Calculated properties

compound & space group & case & theory & result \\
\hline
calcium cobalt nickel arsenide Ca₂CoNi₃As₄ & C222 & substitutional Pd on the Ni site (4-fold site), on 1 of 9 sublattice sites & MACE-MPA-0 (machine-learned potential) & ΔE_sub -0.28 eV \\
Fe-Pt-Ni compound FePt₄Ni₃ & I4/mmm & (100)-oriented surface, slab thickness = 3.8 Å & PET-OMat-S (machine-learned potential) & specific surface energy 2.11 J/m2 \\